MACE-MPA-0 (machine-learned potential) run on LaPtGe₃ (space group I4mm), +1.5% axial strain in the [001] direction finished: lowest optical phonon at the zone centre (negative if imaginary) = 69.57 cm⁻¹
r2SCAN+D3(BJ) run on TiZr₃SeTe₇ (space group Pm) finished: lowest optical phonon at the zone centre (negative if imaginary) = 24.89 cm⁻¹
r2SCAN+D3(BJ) run on Ge₃Sn₂S₅Se₅ (space group P3m1) finished: lowest optical phonon at the zone centre (negative if imaginary) = 13.91 cm⁻¹
PET-MAD-S 1.6 (machine-learned potential) run on NbWV₂Ge₂ (space group P4mm) finished: lowest optical phonon at the zone centre (negative if imaginary) = 94.28 cm⁻¹
Tersoff (force field) run on β-beryllia, uniaxial ε_[110] = +2%, ε⊥ = 0 (remark: doubtful: the cell isn't fully relaxed) finished: lowest optical phonon at the zone centre (negative if imaginary) = 216.7 cm⁻¹
rev-vdW-DF2 run on B11 TiAu finished: lowest optical phonon at the zone centre (negative if imaginary) = 104.2 cm⁻¹
HSE06 run on YTlSSe (space group P-6m2) finished: lowest optical phonon at the zone centre (negative if imaginary) = 31.63 cm⁻¹
r2SCAN run on GaAlO3 (space group R32) finished: lowest optical phonon at the zone centre (negative if imaginary) = 198.2 cm⁻¹, mean lattice thermal conductivity at 300 K = 14.70 W/(m K), lattice thermal conductivity across the c axis at 300 K = 14.10 W/(m K), lattice thermal conductivity along the c axis at 300 K = 15.90 W/(m K), mean lattice thermal conductivity at 300 K with a single isotope of each element = 14.80 W/(m K)
PET-OMAD-S+D3(BJ) (machine-learned potential) run on InPS₂Se₂ (space group C2) finished: lowest optical phonon at the zone centre (negative if imaginary) = 53.47 cm⁻¹, mean lattice thermal conductivity at 300 K = 1.286 W/(m K), mean lattice thermal conductivity at 300 K with a single isotope of each element = 1.300 W/(m K)
PBEsol run on tantalum(V) oxide (space group Cmmm), at 6 gigapascals finished: lowest optical phonon at the zone centre (negative if imaginary) = -46.75 cm⁻¹
r2SCAN run on Ga₃In₂N₄Sb (space group Imm2) finished: lowest optical phonon at the zone centre (negative if imaginary) = 36.71 cm⁻¹
PET-MAD-S 1.6 (machine-learned potential) run on caesium tetrafluoroaluminate (space group P4/mmm), constrained to the RbAlF₄ lattice finished: lowest optical phonon at the zone centre (negative if imaginary) = 104.8 cm⁻¹